Calculations on In2Sc2YN5 [R3m, No. 160] (+2.25% strain along [0001], no Poisson relaxation) with r²SCAN yield a hole mass (harmonic mean over directions) of 0.438 m_e, an energy relative to the unstrained cell of 6.761 meV/atom and a uniaxial stress, positive in tension of 8.006 GPa.

With AM05, we obtain for Cd3Mg3Se4Te2 [P3m1, No. 156] a hole mass (harmonic mean over directions) of 0.326 m_e.